With DFT (r2SCAN), we obtain for tetragonal ZrO2 a lattice contribution to the thermal conductivity at 300 K, maximized over direction (Boltzmann equation, r2SCAN functional) of 6.02 W/m·K.
With DFT (r2SCAN), we obtain for Cd5OS4 [No. 119] a lattice contribution to the thermal conductivity at 300 K, maximized over direction (Boltzmann equation, r2SCAN functional) of 6.67 W/m·K.
With DFT (r2SCAN), we obtain for SrLaTa2O3N3 [No. 1] a lattice contribution to the thermal conductivity at 300 K, maximized over direction (Boltzmann equation, r2SCAN functional) of 2.85 W/m·K.
With DFT (r2SCAN), we obtain for Sc4In2O9 [No. 165] a lattice contribution to the thermal conductivity at 300 K, maximized over direction (Boltzmann equation, r2SCAN functional) of 9.99 W/m·K.
With DFT (r2SCAN), we obtain for KSi3As3 [No. 55] a lattice contribution to the thermal conductivity at 300 K, maximized over direction (Boltzmann equation, r2SCAN functional) of 5.94 W/m·K.
Calculations on LaAsP4 [No. 11] with DFT (r2SCAN) yield a lattice contribution to the thermal conductivity at 300 K, maximized over direction (Boltzmann equation, r2SCAN functional) of 5.51 W/m·K.
Calculations on ZnGa4As4S [No. 160] with DFT (r2SCAN) yield a lattice contribution to the thermal conductivity at 300 K, maximized over direction (Boltzmann equation, r2SCAN functional) of 22.27 W/m·K.
With r²SCAN+rVV10, we obtain for TlCuTiS3 [No. 11] a lattice contribution to the thermal conductivity at 300 K, maximized over direction (Boltzmann equation, r2SCAN functional) of 2.36 W/m·K.
Calculations on Ga2SnTe [No. 122] with DFT (r2SCAN) yield a lattice contribution to the thermal conductivity at 300 K, maximized over direction (Boltzmann equation, r2SCAN functional) of 9.19 W/m·K.
With r²SCAN+rVV10, we obtain for KLiZnS2 [No. 119] a lattice contribution to the thermal conductivity at 300 K, maximized over direction (Boltzmann equation, r2SCAN functional) of 4.31 W/m·K and a lattice thermal conductivity relative to bulk for a grain size of 50 nm at 300 K (dispersion-corrected r2SCAN) of 64.7 %.
Calculations on ordered Mg0.5Zn0.5O [No. 33] (temperature: 300) with DFT (r2SCAN) yield a lattice contribution to the thermal conductivity at 300 K, maximized over direction (Boltzmann equation, r2SCAN functional) of 28.58 W/m·K, a r2SCAN-BTE orientationally averaged lattice thermal conductivity at 300 K in the isotopically pure limit of 27.08 W/m·K, a relative weight of four-phonon processes in the scattering of heat-conducting phonons at 300 K (r2SCAN Boltzmann transport) of 5.5 %, a phonon MFP at 50% of cumulative κ_L at 300 K from the Boltzmann transport equation with r2SCAN of 161.1 nm, a κ_lat along the a axis at 300 K from the phonon Boltzmann equation in r2SCAN of 24.30 W/m·K and a BTE-calculated b-direction phonon thermal conductivity κ_ph at 300 K in r2SCAN of 24.05 W/m·K.
With r²SCAN+rVV10, we obtain for Al2BiAs [No. 115] a lattice contribution to the thermal conductivity at 300 K, maximized over direction (Boltzmann equation, r2SCAN functional) of 29.90 W/m·K.
Calculations on LaZnPO [No. 129] with DFT (r2SCAN) yield a lattice contribution to the thermal conductivity at 300 K, maximized over direction (Boltzmann equation, r2SCAN functional) of 10.04 W/m·K and a lattice thermal conductivity enhancement on isotopic purification at 300 K (r2SCAN) of 1.4 %.
Calculations on Mg2TeSe [R3m] with r²SCAN+rVV10 yield a lattice contribution to the thermal conductivity at 300 K, maximized over direction (Boltzmann equation, r2SCAN functional) of 13.02 W/m·K.
Calculations on SnTeS [No. 14] with r²SCAN+rVV10 yield a lattice contribution to the thermal conductivity at 300 K, maximized over direction (Boltzmann equation, r2SCAN functional) of 1.64 W/m·K.
Calculations on Sc3MoN4 [P-1] (temperature: 300) with DFT (r2SCAN) (remark: without scattering by electrons) yield a lattice contribution to the thermal conductivity at 300 K, maximized over direction (Boltzmann equation, r2SCAN functional) of 20.79 W/m·K, a r2SCAN-BTE orientationally averaged lattice thermal conductivity at 300 K in the isotopically pure limit of 17.72 W/m·K, a κ_lat along the a axis at 300 K from the phonon Boltzmann equation in r2SCAN of 18.21 W/m·K, a BTE-calculated b-direction phonon thermal conductivity κ_ph at 300 K in r2SCAN of 20.73 W/m·K and a phonon thermal conductivity along the c axis at 300 K from r2SCAN Boltzmann transport calculations of 13.89 W/m·K.